DFT results

When the initial uptake of (cyclopentadienyl)tris(dimethylamido)hafnium after the inhibitor bis(dimethylamino)dimethylsilane (100 Pa; a layer with a one-molecule gap in each cell wherever it stays) on clean ruthenium (0001) versus OH-terminated amorphous HfO2 (6.7 OH/nm²) (precursor pressure of 10 Pa) is calculated with transition-state theory on optB88-vdW//r²SCAN+rVV10 (no better than guessing on published processes) (remark: r2SCAN+rVV10 missed its lab check on sticking probabilities; first steps on ideal surfaces, not a film's selectivity; one patch of a glass that a learned potential made; this approach missed its lab check on selectivity; uptake on HfO2 is rough; uptake on Ru(0001) may be too high), the log10 of the uptake rate ratio of Ru(0001) to HfO2 at 150 °C is 0.0, the log10 of the uptake rate ratio of Ru(0001) to HfO2 at 250 °C is 0.5 and the log10 of the uptake rate ratio of Ru(0001) to HfO2 at 350 °C is 1.1.